First-principles data

orthorhombic ISbSe$_{2}$Sr in Pnma, orthorhombic
functional: DFT (r2SCAN)
net spin moment: 0.00 μB per atom